First-principles data

| formula | space group | method | volume per atom [Å^3/atom] |
|---|---|---|---|
| Rb3Sr | Pm-3m | r2SCAN meta-GGA | 83 |
| TaNb2CN2 | I4mm | SevenNet-l3i5 (machine-learned potential) | 11 |